ordered GeTe0.25Se0.75 [Pmn2_1] by r2SCAN+rVV10 -> electron effective mass along the a axis 0.28 m₀, c-axis electron effective mass 0.39 m₀, b-axis electron effective mass 0.84 m₀